DFT results

methylated amorphous SiO2 (a model of SiOCH), with 2.8 Si-CH3 and 1.4 OH per nm², carrying the product of O-H* + RuCpEt(CO)2 → O-RuEt(CO)2* + CpH, reaction RuEt(CO)2* + H2 → RuH(CO)2* + C2H6, in-plane cell area 1.45 nm² by HSE06-D3(BJ)//r²SCAN+rVV10 (remark: not checked against measurements; one patch of a glass that a learned potential made; the slab may have a lower form) → transition-state energy relative to the separated reactants 0.02 eV, reaction energy from the separated reactants to the adsorbed products -1.10 eV, net reaction energy with reactants and products at infinite separation -0.81 eV, desorption energy E_des of the gas-phase product 0.29 eV
surface-fluorinated monoclinic HfO2(-111) (F coverage: 18.3 atoms/nm²), ligand transfer F* + Al(CH3)3 → CH3* + AlF(CH3)2, which hands CH3 to a top Hf atom (originally bonded to 5 F and 3 O), 1.31 nm² slab cell by HSE06-D3(BJ)//r²SCAN+rVV10 (remark: not checked against measurements; the starting site has a lower form; the surface is metastable, as it has a lower form) → adsorption energy before reaction (negative if bound) -0.86 eV, reaction energy ΔE = E(separated products) − E(separated reactants) 0.17 eV, reaction energy before product desorption, relative to the separated reactants -1.49 eV, desorption energy of the product molecule 1.66 eV
a-InGaZnO4 (cooling rate 270 K/ps), O atom (bonded to 1 In and 2 Ga; 3.79 Å from the defect) at interstitial H (charge +1; as a hydroxyl; nearest metals Zn at 2.2 Å, Ga at 2.4 Å, Zn at 2.6 Å, Zn at 2.7 Å and In at 2.7 Å) by LAK on r²SCAN geometries (remark: such values missed their lab check; a learned potential made the glass) → NQCC C_Q for ¹⁷O 3.76 MHz
a-SiOC (9 at.% C, H-free, Si42C10O64 supercell), one Ar atom, at one supercell's bottleneck, ringed by 7 Si and 7 O atoms and centred 2.26 Å from the nearest atom of the empty host, with a closest Ar–O contact of 2.60 Å by transition-state theory on r²SCAN+rVV10 (remark: not checked against measurements; the glass is a bond-switching model; may hold only below about 10^5 Pa; uncertain by an order of magnitude or more; a real film may be far more permeable) → decimal logarithm of the permeability P (mol m⁻¹ s⁻¹ Pa⁻¹) of that simulation cell in the dilute-gas limit at 25 °C -32.0
bare (0001)-oriented ruthenium surface, N atom (in C2H6N; bonded to 2 C, and to 2 Ru of the surface) of reacted Ta(NMe2)5 (split into C8H24N4Ta (on Ru) and C2H6N (on Ru)), coverage = 0.99/nm2 by r²SCAN+rVV10 (remark: other products may be lower) → smallest bonded N–C distance 1.46 Å, largest bond length d(N–C) 1.47 Å, shortest N–Ru bond length to the surface 2.13 Å, longest N–Ru(surf) bond length 2.20 Å, z coordinate relative to the highest non-hydrogen atom of the slab without adsorbate 1.8 Å
bare Mo(110), surface Mo atom (bonded to 10 Mo, and to 2 C of the adsorbate; level with the adsorbate-free surface's top heavy atom; one of 2 alike) beside the adsorbed product of the step W(CO)5* → W(CO)4* + CO* (earlier: W(CO)6 dissociates at its bond to CO), coverage 0.89 per nm² by r²SCAN ΔSCF on r²SCAN+rVV10 geometries (remark: its lab check passed, but had no case like this; the product may have lower forms) → Mo 3d5/2 core-level binding energy relative to EF (calibrated against one experimental peak) 227.61 eV, XPS chemical shift of Mo 3d5/2 from the substrate component -0.29 eV, Mo 3d5/2 BE shift from the substrate line (initial-state part only) -0.29 eV, final-state contribution to the Mo 3d5/2 core-level shift relative to the substrate peak 0.00 eV
clean Si(001)-2×1, reaction SiHCl3(g) → SiCl3* + H* (dissociative adsorption) at the two atoms of one dimer (bare Si and bare Si), 2.36 nm² cell by rev-vdW-DF2//r²SCAN+rVV10 (remark: not checked against measurements) → adsorption energy before reaction (negative if bound) -0.40 eV, reaction energy with the separated reactants as the zero of energy, to the product -2.30 eV